amorphous HfO2 with 6.7 OH per nm², reaction [C4H10O3P]H* + HfCp(NMe2)3 → [C4H10O3P]Hf(C5H5)(NMe2)2* + HNMe2 (HfCp(NMe2)3 = (cyclopentadienyl)tris(dimethylamido)hafnium) at a full inhibitor layer of butylphosphonic acid (bound by BuPO3H2 + OH* → PC4H10O3* + H2O; 3.3 per nm²), 1.19 nm² cell; rev-vdW-DF2//r2SCAN+rVV10 (remark: not checked against measurements; one patch of a glass that a learned potential made; the top may be a constrained point on the way into the layer); ETS − E(separated reactants): -0.44 eV
amorphous Si₃N₄ with 4.3×10¹⁴ cm⁻² NH₂ and 4.3×10¹⁴ cm⁻² NH, reaction N-H* + Hf(OtBu)4 → N-Hf(OtBu)3* + tBuOH (Hf(OtBu)4 = tetrakis(tert-butoxo)hafnium) at a full inhibitor layer of butanal (bound by butanal → C4H8O*; 0.9 per nm²), slab cell with a surface area of 1.16 nm²; r2SCAN+rVV10 (remark: not checked against measurements; an unconfirmed saddle; its edge-sharing tetrahedra may be unusually reactive; one patch of a glass that a learned potential made; the slab has a lower form); ETS − E(separated reactants): -0.78 eV; increase in TS energy caused by the inhibitor, relative to the uninhibited surface, each at its best site: 0.20 eV
bare W(110), reaction [C2H3O2]* + Hf(NMe2)4 → NMe2* + [C2H3O2]Hf(NMe2)3* (Hf(NMe2)4 = tetrakis(dimethylamido)hafnium) at a full inhibitor layer of acetic acid (bound by AcOH → C2H3O2* + ½ H2; 7.4 per nm²), 1.48 nm² cell; r2SCAN+rVV10 (remark: not checked against measurements; from a constrained structure, not a true saddle); ETS − E(separated reactants): 7.08 eV; activation barrier from the adsorbed state: 7.68 eV
Ru (0001), bare, reaction [C2H3O2]* + Ru(tmm)(CO)3 → [C2H3O2]Ru(tmm)(CO)2* + CO (Ru(tmm)(CO)3 = tricarbonyl(trimethylenemethane)ruthenium) at a full inhibitor layer of acetic acid (bound by AcOH → C2H3O2* + ½ H2; 7.6 per nm²), slab cell with a surface area of 1.57 nm²; optB88-vdW//r2SCAN+rVV10 (remark: not checked against measurements; an unconfirmed saddle); ETS − E(separated reactants): 1.78 eV; activation barrier from the adsorbed state: 2.26 eV
Cu (111), bare, reaction RuO4 → RuO4* (between the inhibitors) at a full inhibitor layer of 1-hexyne (bound by BuCCH → C6H9* + ½ H2; 6.1 per nm²), slab cell with a surface area of 1.48 nm²; r2SCAN+rVV10 (remark: not checked against measurements; the inhibitors move aside, over an unknown barrier; the top may be a constrained point on the way into the layer); ETS − E(separated reactants): -0.05 eV
a-Al₂O₃ with a surface OH coverage of 7.2 per nm², reaction O-H* + MoO2Cl2 → O-MoO2Cl* + HCl at a full inhibitor layer of 1,2-ethanedithiol (bound by ethanedithiol + OH* → C2H5S2* + H2O; 2.7 per nm²), slab cell with a surface area of 1.11 nm²; ωB97M-V//r2SCAN+rVV10 (remark: not checked against measurements; one patch of a glass that a learned potential made; the slab has a lower form); ETS − E(separated reactants): 0.77 eV; activation barrier from the adsorbed state: 1.88 eV; E(adsorbed products) − E(separated reactants): 0.42 eV; overall reaction energy, separated reactants to separated products: 0.41 eV
bare Mo(110), reaction Ru(EtCp)2 → Ru(EtCp)* + EtCp* (Ru(EtCp)2 = bis(ethylcyclopentadienyl)ruthenium) at a full inhibitor layer of 3-hexyne (bound by hexyne → C6H9* + ½ H2; 3.3 per nm²), 1.54 nm² cell; rev-vdW-DF2//r2SCAN+rVV10 (remark: not checked against measurements; from a constrained structure, not a true saddle; the inhibitors move aside, over an unknown barrier); ETS − E(separated reactants): 5.68 eV; activation barrier from the adsorbed state: 6.37 eV; increase in TS energy caused by the inhibitor, relative to the uninhibited surface, each at its best site: 7.84 eV
methylated amorphous SiO2 (a model of SiOCH), with 2.8 Si-CH3 and 1.4 OH per nm², reaction O-[C3H9Si]* + Ta(NtBu)(NMe2)3 → O-Ta(NtBu)(NMe2)2* + [C3H9Si]NMe2 (Ta(NtBu)(NMe2)3 = (tert-butylimido)tris(dimethylamido)tantalum) at a full inhibitor layer of (dimethylamino)trimethylsilane (bound by SiMe3(NMe2) + H* → SiC3H9* + C2H7N; 0.7 per nm²), 1.45 nm² cell; HSE06-D3(BJ)//r2SCAN+rVV10 (remark: not checked against measurements; from a constrained structure, not a true saddle; one patch of a glass that a learned potential made; the slab may have a lower form); ETS − E(separated reactants): 0.93 eV; activation barrier from the adsorbed state: 2.02 eV